Computed values

We ran HSE06 hybrid DFT on Al4AsSb3 (P-4m2) and found that its calculated lowest direct bandgap is 1.564 eV. When Mg₄AsSe₂Cl (I4/mmm) is calculated with PET-OMAD-S (machine-learned potential), the G_H is 33.85 GPa, the VRH Young's modulus is 83.83 GPa, the c11 is 117.1 GPa, the c12 is 39.66 GPa, the c13 is 30.88 GPa and the c33 is 65.46 GPa. When H4SnNBr3 (R3) is calculated with rVV10, the electron band mass is 0.68 m0. We ran AM05 on Sr₂ZnO₂Br₂ (C2/m) and found that its formation energy from the elements is -2.37 eV per atom. We ran DFT (PBEsol) on intermetallic LaCu₄Ag₂ (I4/mmm) and found that its lowest zone-center optical phonon frequency (negative if imaginary) is 43.65 cm⁻¹, its basal-plane ρ_e-ph at 300 K is 36.78 μΩ cm, its phonon resistivity ρ_ph parallel to c at T = 300 K is 39.02 μΩ cm, its total EPC strength λ is 0.676 and its conduction-electron mean free path at 300 K is 3.272 nm. When In₂GaAsSb₂ (Cm) is calculated with SCAN, the N(E) within ~0.2 eV of E_F is 0.386 states/eV per atom. We ran HISS on InGa₂BP₄ (Pm) and found that its average volume per atom is 18.9 Å³ per atom. We ran MS1 on lanthanum platinum germanide (LaPtGe) (P6₃/mmc) (remark: doubtful: it includes the strain energy of another functional's geometry) and found that its formation energy from the elements is -1.14 eV per atom. We ran HSE06 hybrid DFT on SrCaAg2Au2Si4 (C222) and found that its average volume per atom is 19.5 Å³ per atom. We ran r2SCAN meta-GGA on PbSn₃SeS₃ (Amm2) and found that its maximum phonon frequency at Γ (simulation cell) is 225.6 cm⁻¹. We ran DFT (PBEsol) on beryllium zinc tin arsenide (BeZnSn₂As₄) (I4̄) and found that its calculated lowest direct bandgap is 0.389 eV. We ran PET-OMAD-S (machine-learned potential) on HgZn3Te4 (Pmm2) and found that its average volume per atom is 29.5 Å³ per atom.